DFT results

formula & system & theory & remark & result \\
\hline
the reaction Ru(dmpd)2* + O* → Ru(dmpd)* + CH3C(CH2)CHC(CH3)CH2O* on Ru(10-11) & dmpd: 2,4-dimethylpentadienyl & harmonic transition-state theory on RPBE//rev-vdW-DF2 & the path may rise further; a lower path, on which other bonds change too, may exist; only an estimate, as no saddle converged & 200 °C forward rate constant per site at unit coverages, log10(k/s⁻¹) 4.3; 300 °C forward rate constant per site at unit coverages, log10(k/s⁻¹) 5.8; 400 °C forward rate constant per site at unit coverages, log10(k/s⁻¹) 6.8; log10 kb (s⁻¹ per site, unit coverages) at 300 °C -9.4 \\
bond-breaking step CH₃OH* → CH₃* + OH* on Rh(211) with a pre-adsorbed (Cp) layer of 1.7 nm⁻² & A = 1.78 nm² & harmonic transition-state theory on rev-vdW-DF2 & this method missed its lab check on clean surfaces' barriers; the layer rearranges into a higher form than its reference, and a lower one may exist; the search may have missed a lower arrangement of the layer & lg(k_fwd/s⁻¹) at 200 °C -3.0; lg(k_fwd/s⁻¹) at 300 °C -0.2; lg(k_fwd/s⁻¹) at 400 °C 1.8; log10 kb (s⁻¹ per site, unit coverages) at 300 °C -9.2; log10 of the unblocked reaction probability per gas-surface encounter at 300 °C (no blocking by the layer) -10.7 \\
decomposition of *Ir(CH₂CHCH₂)(CO)₃ to *Ir(CH₂CHCH₂)(CO)₂ and *CO on NH-modified Ir(211) (NH coverage 7.7 nm⁻²) & A = 1.82 nm² & harmonic transition-state theory on RPBE//rev-vdW-DF2 & an adsorbed state may be short-lived; it may split as it lands; may be too fast, as any rise to the separated fragments isn't counted & lg(k_fwd/s⁻¹) at 200 °C 12.5; lg(k_fwd/s⁻¹) at 300 °C 12.6; lg(k_fwd/s⁻¹) at 400 °C 12.6 \\
Mo(CH₃)F₅* → MoF₅* + CH₃* on Mo(111) & - & harmonic transition-state theory on rev-vdW-DF2 & this method missed its lab check on barriers; a lower path, on which other bonds change too, may exist; only an estimate, as no saddle converged & lg(k_fwd/s⁻¹) at 200 °C 1.3; lg(k_fwd/s⁻¹) at 300 °C 3.3; lg(k_fwd/s⁻¹) at 400 °C 4.7; log10 kb (s⁻¹ per site, unit coverages) at 300 °C -5.7 \\
CH₃O* → HCHO* + H*, Al/Cu-terminated θ-CuAl₂(101) & - & harmonic transition-state theory on rev-vdW-DF2 & this method missed its lab check on barriers & lg(k_fwd/s⁻¹) at 200 °C -4.2; lg(k_fwd/s⁻¹) at 300 °C -1.3; lg(k_fwd/s⁻¹) at 400 °C 0.7; log10 kb (s⁻¹ per site, unit coverages) at 300 °C 4.6 \\